{"compound": "AuPdV2Ti4", "space_group": "Pm", "method": "r2SCAN+SOC", "remark": "doubtful: it includes the strain energy of another functional's geometry", "mixing energy relative to Ti2VAu and Ti2VPd in the Ama2 structure [meV/atom]": -0.505}